Computed values

[TASK on r2SCAN geometries] InGaZnO4 (R3m) with W on 11.1% of the Ga sites (1.4×10²¹ cm⁻³), crystal with Ga and Zn in separate layers, periodic array of neutral dopants, at the undoped r2SCAN lattice, site symmetry m, no spin-orbit coupling (remark: not checked against measurements; another form is close in energy, and other methods may prefer it): mean energy of the lowest majority-spin W d level in the conduction band (above the valence band edge) = 3.98 eV, bottom of the lowest majority-spin W d level in the conduction band (above the valence band edge) = 3.93 eV, top of the lowest majority-spin W d level in the conduction band (above the valence band edge) = 3.99 eV, occupation of the lowest conduction-band W d level in the majority spin channel = 0.0 %, share on W of the lowest majority-spin W d level in the conduction band = 60 %
[HSE06 on r2SCAN geometries] In₂O₃ in the Ia-3 structure with 3.12% substitution of In by W (9.5×10²⁰ cm⁻³), ordered neutral dopants, site CN = 6 (O neighbors), undoped-host lattice (r2SCAN), site sym. 2, w/o SOC (remark: not checked against measurements; another form is close in energy, and other methods may prefer it): mean energy of the lowest majority-spin W d level in the conduction band (above the valence band edge) = 2.82 eV, bottom of the lowest majority-spin W d level in the conduction band (above the valence band edge) = 2.80 eV, top of the lowest majority-spin W d level in the conduction band (above the valence band edge) = 2.85 eV, occupation of the lowest conduction-band W d level in the majority spin channel = 100 %, share on W of the lowest majority-spin W d level in the conduction band = 72 %